{"formula": "diamond cubic Si", "sg": "Fd-3m, no. 227", "case": "substitutional Au atom next to a substitutional Bi atom, charge -1, spin 1/2, about C1 symmetry, nucleus: Si with 4 Si at 2.32 to 2.36 Å, 6.08 Å from the atom with the most spin", "xc": "DD-PBE0 on HSE06 geometries", "local spin population from Voronoi analysis [electrons]": 0.020}
{"formula": "cubic diamond (C)", "case": "substitutional Ga atom, charge +1, spin 1, about C3v symmetry, nucleus: C with 4 C at 1.49 to 1.56 Å, 1.49 Å from the atom with the most spin, mean of 3 alike", "xc": "r2SCAN on HSE06 geometries", "remark": "probably depends on the cell's size", "local spin population from Voronoi analysis [electrons]": 0.009}
{"formula": "hexagonal La2O3", "sg": "P-3m1, no. 164", "case": "Al-for-La substitution next to an Y-for-La substitution, charge -1, spin 1/2, about Cs symmetry, nucleus: Y with 7 O at 2.20 to 2.99 Å and 1 Al at 3.19 Å, part of the defect and with the most spin", "xc": "DFT-HSE06", "local spin population from Voronoi analysis [electrons]": 0.109, "Ns↑ − Ns↓ in the atom's PAW sphere [electrons]": 0.003, "p-projected spin magnetization within the atom's PAW sphere [electrons]": 0.010, "d contribution to the site's PAW-sphere spin magnetisation [electrons]": 0.070, "atomic f spin population ρf (PAW sphere) [electrons]": 0.003}
{"formula": "4H-SiC", "sg": "P63mc, no. 186", "case": "Se-for-C substitution, 4H polytype, charge +1, spin 1/2, on the hexagonal site of C, about Cs symmetry, nucleus: Si with 3 C at 1.84 Å and 1 Se at 2.35 Å, with the most spin", "xc": "DD-PBE0 on HSE06 geometries", "local spin population from Voronoi analysis [electrons]": 0.238}
{"formula": "c-BN", "case": "Mn-for-B substitution, charge +2, spin 1, about Td symmetry, nucleus: Mn with 4 N at 1.73 Å, part of the defect and with the most spin", "xc": "DFT-HSE06", "local spin population from Voronoi analysis [electrons]": 2.246, "Ns↑ − Ns↓ in the atom's PAW sphere [electrons]": 0.017, "p-projected spin magnetization within the atom's PAW sphere [electrons]": -0.021, "d contribution to the site's PAW-sphere spin magnetisation [electrons]": 2.221}
{"formula": "hafnon (HfSiO4)", "case": "Al-for-Si substitution next to Si on the Hf site, charge -2, spin 1/2, about C1 symmetry, nucleus: Si with 3 O at 1.67 to 1.77 Å, part of the defect and with the most spin", "xc": "DFT-HSE06", "local spin population from Voronoi analysis [electrons]": 0.624, "Ns↑ − Ns↓ in the atom's PAW sphere [electrons]": 0.252, "p-projected spin magnetization within the atom's PAW sphere [electrons]": 0.159, "d contribution to the site's PAW-sphere spin magnetisation [electrons]": 0.004}
{"formula": "HfO2", "sg": "Pca21", "case": "Ti on Hf's site next to interstitial H, charge 0, spin 1/2, about C1 symmetry, nucleus: Ti with 7 O at 2.08 to 2.34 Å and 1 H at 2.30 Å, part of the defect and with the most spin", "xc": "r2SCAN on HSE06 geometries", "remark": "the electron may be partly the host's own", "local spin population from Voronoi analysis [electrons]": 0.892}
{"formula": "beta-Si3N4", "case": "Pd-for-Si substitution, charge 0, spin 1, about C1 symmetry, nucleus: Si with 4 N at 1.71 to 1.75 Å, 2.89 Å from the atom with the most spin", "xc": "PBEsol on HSE06 geometries", "remark": "the ground state is unsure", "local spin population from Voronoi analysis [electrons]": 0.006}
{"formula": "HfZrO4", "sg": "Pc, no. 7", "case": "La-for-Zr substitution next to an O vacancy defect, polar orthorhombic phase, Hf and Zr in alternate (001) planes, charge 0, spin 1/2, on the O site with 1 Hf and 2 Zr at a mean 2.11 Å, about C1 symmetry, nucleus: Hf with 6 O at 2.04 to 2.20 Å, with the most spin", "xc": "DD-PBE0 on HSE06 geometries", "local spin population from Voronoi analysis [electrons]": 0.250}
{"formula": "wurtzite AlN", "sg": "P63mc, no. 186", "case": "Pd-for-Al substitution, charge -1, spin 1, about Cs symmetry, nucleus: Pd with 4 N at 2.13 to 2.16 Å, part of the defect and with the most spin", "xc": "DD-PBE0 on HSE06 geometries", "local spin population from Voronoi analysis [electrons]": 1.162}
{"formula": "monoclinic ZrO2", "sg": "P21/c", "case": "Nb on Zr's site, charge 0, spin 1/2, about C1 symmetry, nucleus: Zr with 7 O at 2.04 to 2.28 Å, 3.32 Å from the atom with the most spin", "xc": "r2SCAN on HSE06 geometries", "local spin population from Voronoi analysis [electrons]": 0.001}
{"formula": "α-GaN", "case": "Ca-for-Ga substitution next to a Mn-for-Ga substitution, charge +1, spin 1, about Cs symmetry, nucleus: Mn with 4 N at 1.73 to 1.83 Å, part of the defect and with the most spin", "xc": "r2SCAN on HSE06 geometries", "local spin population from Voronoi analysis [electrons]": 1.910}
{"formula": "zircon-type ZrSiO4", "case": "P-for-Si substitution next to a P-for-Si substitution, charge +1, spin 1/2, about Cs symmetry, nucleus: O with 1 Si at 1.61 Å and 2 Zr at 2.19 to 2.21 Å, 2.21 Å from the atom with the most spin, mean of 2 alike", "xc": "r2SCAN on HSE06 geometries", "remark": "this charge is never the stable one", "local spin population from Voronoi analysis [electrons]": 0.035}
{"formula": "zinc-blende GaAs", "sg": "F-43m", "case": "O on As's site next to interstitial H, charge +1, spin 1/2, about Cs symmetry, nucleus: Ga with 4 As at 2.45 Å, 3.93 Å from the atom with the most spin, mean of 2 alike", "xc": "r2SCAN on HSE06 geometries", "remark": "this charge is never the stable one", "local spin population from Voronoi analysis [electrons]": 0.022}
{"formula": "α-quartz SiO2", "case": "Hf-for-Si substitution next to a N-for-O substitution, charge +1, spin 1, about C1 symmetry, nucleus: Hf with 5 O at 1.88 to 2.86 Å and 1 N at 2.33 Å, part of the defect, 2.33 Å from the atom with the most spin", "xc": "DD-PBE0 on HSE06 geometries", "local spin population from Voronoi analysis [electrons]": -0.021}
{"formula": "cubic Y2O3", "case": "Hf-for-Y substitution next to a N-for-O substitution, charge +1, spin 1/2, on the Y site with 6 O at a mean 2.28 Å, about C1 symmetry, nucleus: Hf with 5 O at 2.10 to 2.18 Å and 1 N at 2.14 Å, part of the defect, 2.14 Å from the atom with the most spin", "xc": "r2SCAN on HSE06 geometries", "local spin population from Voronoi analysis [electrons]": -0.018}